Simulation summary

crystal  symmetry  system  functional  remark  surface energy σ [J/m2]
Ag₄Cu  C2/m, No. 12  (100) slab, 9.4 Å thick film  DFT (LDA)  doubtful: it includes the strain energy of another functional's geometry  1.39
KTlSe₃  Cmc2₁, No. 36  (110) slab, 18.0 Å thick film  DFT-HSE06  -  0.13
AuAsTe  Cm  (010) surface, 6.0 Å film  DFT-r2SCAN  doubtful: it includes the strain energy of another functional's geometry  0.36
Ta₂Nb₅Co₆  R3̄m, No. 166  (101̄1) slab, 8.4 Å thick film  DFT-r2SCAN  -  3.06
MnP-type iridium monosilicide  Pnma, No. 62  (010) slab, 8.1 Å thick film  SevenNet-l3i5 (machine-learned potential)  -  1.48
Rh₂PdZn₃  P4/mmm, No. 123  (110) slab, 8.4 Å thick film  DFT-HSE06  doubtful: it includes the strain energy of another functional's geometry  1.68
L12 AgCu3  Pm-3m  (111) surface, 6.4 Å film  rev-vdW-DF2  doubtful: it includes the strain energy of another functional's geometry  1.39
MgTiN2  R-3m  (10-10) surface, 4.3 Å film  DFT-PBEsol  -  2.92
Mo2CoNiSi2  R3m  (11-20) surface, 5.8 Å film  DFT-PBEsol  -  2.13
HfPd5In4  P4/mmm  (110) surface, 9.4 Å film  DFT-HSE06  doubtful: it includes the strain energy of another functional's geometry  0.99
MgZn2S2Te  Imm2  (100) surface, 10.0 Å film  DFT-HSE06  -  0.31
BaIn2Ga  Amm2  (010) surface, 7.6 Å film  PET-OMAD-S (machine-learned potential)  -  0.44
SnCdSe₂  P4/mmm, No. 123  (110) slab, 5.8 Å thick film  MACE-MPA-0 (machine-learned potential)  -  0.15
Nb₆VPd  I4/mmm, No. 139  (100) slab, 6.9 Å thick film  DFT-HSE06  doubtful: it includes the strain energy of another functional's geometry  2.37
Ag₈Sn  I4/mmm, No. 139  (001) slab, 8.1 Å thick film  DFT-r2SCAN  -  0.92
UNi₂P₂  I4/mmm, No. 139  (100) slab, 7.4 Å thick film  PBEsol+SOC  -  2.10